DFT results

formula  space group  case  functional  remark  result  experiment
Ge₂Si₅C  P3m1, no. 156  -  DFT (PBEsol)  -  density of states within about 0.4 eV of the Fermi level 0.107 states/eV per atom  -
InSbSeTe₂  R-3m, no. 166  2D sheet, 2 layers  HSEsol  -  theoretical smallest direct gap 1.037 eV  -
C15 HfCo₂  Fd-3m, no. 227  -  DFT (PBEsol)  -  density of states within about 0.4 eV of the Fermi level 1.285 states/eV per atom; largest spin moment on one atom 0.039 μB  -
Y₅CuTe₄  I4/m, no. 87  (110) surface plane, 20.1 Å film  r2SCAN meta-GGA  doubtful: the average over energy may be far from the value at the Fermi level itself, and can even change the other way  density of states within about 0.2 eV of the Fermi level 0.396 states/eV per atom  -
Zr2Ge  -  (100) film, about 10 Å thick, with Sc for the outermost Zr  HSE06 hybrid DFT  -  work function 3.39 eV  -
Sn₂GeSi₉  Pmm2, no. 25  P at the Si position (P_Si) (site 4 of 9), 1 in 36  LAK  -  theoretical widest gap near the Fermi level 0.200 eV; theoretical gap between filled and empty levels 0.000 eV  -
Sc₄GeO₈  C2/m, no. 12  (100) surface plane, 10.1 Å film  r2SCAN+D3(BJ)-ATM  -  ionization energy 8.60 eV  -
Ge₃Si₇C₂  P3m1, no. 156  -  r2SCAN meta-GGA  -  density of states within about 0.4 eV of the Fermi level 0.079 states/eV per atom  -
Ti₆PdSn  Pm-3, no. 200  neutral Ti on the Sn site (Ti_Sn), 32-atom cell  optB88-vdW  -  density of states within about 0.4 eV of the Fermi level 1.383 states/eV per atom  -
V₄AuAlC₂  P-6m2, no. 187  -  PET-MAD-S 1.6 (machine-learned potential)  -  bulk modulus 168 GPa  -
ZrTaSi  P-62m  -  HSE06 hybrid DFT  -  density of states within about 0.4 eV of the Fermi level 0.656 states/eV per atom  -
CaLaAl₂Si₂  C2/m, no. 12  -  DFT (PBEsol)  -  elastic Debye temperature 436.5 K  -
Mg₂Pt₃Al  Cmmm, no. 65  (010) surface plane, 18.5 Å film  r2SCAN meta-GGA  -  density of states within about 0.2 eV of the Fermi level 0.309 states/eV per atom  -
Au5In3  Cmcm  -  r2SCAN-L  -  density of states within about 0.4 eV of the Fermi level 0.324 states/eV per atom  -
Sr₂Au₄Ge₃As  P-4m2, no. 115  neutral Ge vacancy defect (Vac_Ge) (4-fold site), 30-atom cell  r2SCAN meta-GGA  -  density of states within about 0.4 eV of the Fermi level 0.374 states/eV per atom  -
BaAuIn₂Si  I4mm, no. 107  -  rev-vdW-DF2  -  density of states within about 0.4 eV of the Fermi level 0.367 states/eV per atom  -
Pb₃SnO₆  R-3, no. 148  -  DFT (PBEsol)  without LO-TO splitting  highest zone-center phonon frequency 636 cm-1  -
antarcticite (CaH₁₂O₆Cl₂)  -  N at the O position (N_O) (3-fold site), 1 in 12  DD-RSH-CAM  -  theoretical widest gap near the Fermi level 7.339 eV; theoretical gap between filled and empty levels 7.339 eV; net spin moment of the cell 1 μB  -
CsCl-type VRu  -  -  rev-vdW-DF2  -  density of states within about 0.4 eV of the Fermi level 1.623 states/eV per atom  -
molybdenum mononitride (MoN)  P3m1, no. 156  -  r2SCAN+rVV10  -  density of states within about 0.4 eV of the Fermi level 0.546 states/eV per atom  -
Sc₄AlAs₃Se₃  Pmm2, no. 25  -  r2SCAN meta-GGA  -  volume 28.6 Å³/atom  -
Co2Pt2Ni5  C2/m  (001) surface, 10.8 Å film  r2SCAN+rVV10  doubtful: it includes the strain energy of another functional's geometry  surface energy 2.57 J/m2  -
Zr₈Bi  I4/mmm, no. 139  (001) surface plane, 8.4 Å film  HSE06 hybrid DFT  doubtful: it includes the strain energy of another functional's geometry  surface energy 1.50 J/m2  -
Ir₂CoPt  R3m, no. 160  -  r2SCAN meta-GGA  -  volume 13.8 Å³/atom  -
β′-Mg₉Si₅  -  Li at the Si position (Li_Si) (site 2 of 3), 1 in 10  SevenNet-l3i5 (machine-learned potential)  -  substitution energy 0.26 eV  -
ScHf2Zr4  R-3m  -  BEEF-vdW  doubtful: it includes the strain energy of another functional's geometry  formation energy 0.01 eV/atom  -
TaNb10  C2/m  (110) surface, 9.6 Å film  r2SCAN+SOC  -  density of states within about 0.2 eV of the Fermi level 1.016 states/eV per atom  -
PdSn  P6₃/mmc, no. 194  (10-10) surface plane, 14.1 Å film  HISS  -  theoretical band gap 0.00 eV  bulk PdSn (B31, Pnma): band gap = 0 eV (a metal, no gap)
Nb3Au2  -  (110) film, about 10 Å thick, with Ti for the outermost Nb  HSE06 hybrid DFT  doubtful  work function 4.27 eV  -
Pb₄SnSSe₄  C2/m, no. 12  (010) surface plane, 8.5 Å film  vdW-DF3-opt1  doubtful: it includes the strain energy of another functional's geometry  surface energy 0.45 J/m2  -
Ta₃Si₅C₈  Pm, no. 6  neutral Ta vacancy defect (Vac_Ta) (site 2 of 3), 32-atom cell, from the pure elements  r2SCAN meta-GGA  -  formation energy 2.04 eV  -
CsRb₃F₈  Immm, no. 71  -  DFT (PBEsol)  -  bulk modulus 22 GPa  -